With PBEsol+D3(BJ), we obtain for Al replacing Cd in Cs₃CdBr₅ (cesium cadmium bromide) (space group I4/mcm) (1 in 4) a net spin magnetisation per cell of 0.956 μB and a largest local spin magnetic moment μ_spin of 0.245 μB.